Within vdW-DF-cx, the (10-10) Pb6STe5 surface (space group P-3m1, trigonal) (film 7.8 angstroms in thickness) (remark: doubtful: it includes the strain energy of another functional's geometry) is found to have a surface energy γ of 0.54 J/m².
The (110) surface of La3ScZn4 (space group P4/mmm) (4.9 Å film) was studied in PBEsol, where its surface energy γ equals 0.98 J/m².
the (100) Ni2Si surface (space group P4/nmm, tetragonal) (film 5.1 angstroms in thickness) was studied in r2SCAN+rVV10, where its surface energy γ equals 2.33 J/m².
Within LDA, the (001) surface of YZr2Ga (space group Cmcm) (8.3 Å film) (remark: doubtful: it includes the strain energy of another functional's geometry) is found to have a surface energy γ of 1.57 J/m².